* BaAg2SnSe4 (space group I222, No. 23), T = 300 K: r2SCAN+rVV10 frequency below which heat is carried (50%) 23 cm-1, frequency below which heat is carried (90%) 82 cm-1